DFT results

At the PBEsol level, zinc replacing aluminum in Ti6Al2N (titanium aluminum nitride) (space group P-3m1) (substitution level 1/6) shows a DOS within ~0.4 eV of E_F of 0.997 states/eV per atom. According to r2SCAN+rVV10, iridium replacing rhodium in Rh2ZnGe (rhodium zinc germanide) (space group P4/mmm) (substitution level 1/16) has a DOS within ~0.4 eV of E_F of 0.386 states/eV per atom.